zinc-blende BN, Ga atom occupying a B lattice site (GaB), charge state q = 0
functional: PBEsol (partly with r2SCAN force constants) + T-matrix and Boltzmann transport
remark: the same calculation in r2SCAN missed its lab check
concentration of defects at which the phonon thermal conductivity at 300 K falls by 10%: 2.9e+18 cm^-3
concentration of defects at which the phonon thermal conductivity at 300 K falls by 50%: 6.2e+19 cm^-3

the gas-phase reaction GeCl3(OSiH3) → GeCl3 + OSiH3
functional: ωB97M-V//PBE0-D3(BJ) in PySCF
remark: not checked against measurements
DH_298 (bond dissociation enthalpy): 428.4 kJ/mol

ferroelectric LiO3Ta, interstitial Ni atom (Ni_i)
functional: DD-RSH-CAM
shortest Ni–O separation, defect charge +4: 1.91 Å
shortest Ni–O separation, defect charge +3: 1.94 Å
shortest Ni–O separation, defect charge +2: 2.04 Å
shortest Ni–O separation, defect charge 0: 1.84 Å

the reaction Mo(NH2)F6* + H* → Mo(NH2)F5* + HF* on Mo/N-terminated β-Mo2N(001)
functional: harmonic transition-state theory on RPBE//rev-vdW-DF2
remark: only an estimate, as no saddle converged
common logarithm of the rate constant of the forward reaction in s⁻¹ per site, at 200 °C and unit coverages: -8.9
common logarithm of the rate constant of the forward reaction in s⁻¹ per site, at 300 °C and unit coverages: -5.0
common logarithm of the rate constant of the forward reaction in s⁻¹ per site, at 400 °C and unit coverages: -2.4
log10 of the reverse rate constant in s⁻¹ at 300 °C, per site at unit coverages: -1.9

gas-phase reaction GaMe(NMe2)2 → Ga(NMe2)2 + Me
functional: a collision-limit estimate on ωB97M-V//PBE0-D3(BJ)
remark: not checked against measurements
log10 k∞ (s⁻¹), upper bound, 200 °C: -17.8
log10 k∞ (s⁻¹), upper bound, 300 °C: -11.5
log10 k∞ (s⁻¹), upper bound, 400 °C: -7.1

amorphous oxide with a metal composition of In:Ga:Zn = 3:1:1, O atom (bonded to 2 In and 1 Ga; 2.42 Å from the defect) at interstitial H (charge -1; as H on metal; nearest metals In at 1.8 Å, Zn at 1.9 Å, Ga at 2.7 Å, In at 2.9 Å and In at 3.3 Å)
functional: r²SCAN
remark: not checked against measurements; a learned potential made the glass; usually not the lowest form at this charge; without the cell's charged background, about 0.2 eV higher per unit of positive charge; with the core hole its sign may differ
initial-state ΔBE(O 1s) vs. the O mean in the defect-free film: -0.01 eV
O 1s BE shift (initial state only, same atom, defective minus pristine): 0.02 eV

TiN(001)/a-HfO2/TiN(001) (+5.2 O/nm²), Hf atom (bonded to 8 O at 2.07 to 2.42 Å; 3.3 Å into the amorphous HfO2 from the electrode's outer plane) in a stack
functional: r²SCAN
remark: one small model of the interface; the stack has a lower, rebuilt form
Bader charge on Hf in the ground state: 2.76 e
on-site electron population difference, core-hole state minus ground state, in bands within ~1 eV of EF: 0.27

monoclinic HfO2, oxygen divacancy (VO–VO), O site (4 × Hf, 2.14–2.25 Å), q = 0
functional: r²SCAN
remark: such values missed their lab check
initial-state contribution to the O 1s XPS binding-energy shift from the pristine crystal, averaged over 2 atoms 2.4 Å from the defect centre: 0.08 eV
initial-state contribution to the O 1s XPS binding-energy shift from the pristine crystal, averaged over 2 atoms 2.8 Å from the defect centre: 0.05 eV
initial-state contribution to the O 1s XPS binding-energy shift from the pristine crystal, averaged over 2 atoms 3.0 Å from the defect centre: 0.12 eV
initial-state contribution to the O 1s XPS binding-energy shift from the pristine crystal, averaged over 2 atoms 3.6 Å from the defect centre: 0.00 eV
initial-state contribution to the O 1s XPS binding-energy shift from the pristine crystal, averaged over 2 atoms 3.8 Å from the defect centre: 0.19 eV

interstitial O in amorphous In-Ga-Zn oxide (In:Ga:Zn = 1:3:6), at a site where it rests at charge 0 as a peroxide ion, with O bonded to Zn at 1.97 Å, In at 2.19 Å, and O bonded to Ga at 1.86 Å, Zn at 2.13 Å, Zn at 2.23 Å, Fermi level at the conduction band minimum, against ½O2
functional: r²SCAN
remark: a learned potential made the glass; not checked against measurements, and a related check on crystals missed; a single hole may be bound too weakly; one site in one model; a lower form of another sort isn't counted
formation energy of the defect in the -1 charge state: -0.54 eV

amorphous InGaO_x (In/Ga = 3/1), O atom (bonded to 2 In and 1 Ga; 3.93 Å from the defect) at interstitial H (charge -1; as a hydroxyl; nearest metals In at 2.4 Å, In at 2.5 Å, In at 2.6 Å, Ga at 2.9 Å and In at 2.9 Å)
functional: r²SCAN
remark: such values missed their lab check; a learned potential made the glass; it may ionize in a larger cell; metals trap two of the electrons, and in HSE06 such forms are almost never as stable as charge +1; the sign means little, as η is near 1
¹⁷O QCC (C_Q): 3.15 MHz
electric field gradient asymmetry parameter: 1

AlCo in Pm-3m, no. 221, suspended 0.42 nm diameter [111]-oriented nanowire, Al3Co3 per period, 6 atoms in total
functional: r2SCAN on rescaled PBEsol geometries
highest atom-resolved magnetic moment: 1.53 Bohr magnetons
min. on-site moment μ_min (negative if antiparallel to μ_max): -0.07 Bohr magnetons
signed sum of atomic magnetic moments in the 6-atom cell: 4.37 Bohr magnetons

the reaction Ru(chd)(CO)2* → Ru(chd)(CO)* + CO* on Ru(10-11), chd: 1,3-cyclohexadiene
functional: r2SCAN+rVV10//rev-vdW-DF2
remark: the same calculation in rev-vdW-DF2 missed its lab check; no saddle was found on the path
energy barrier of the proposed pathway from the adsorbed reactant: 0.25 eV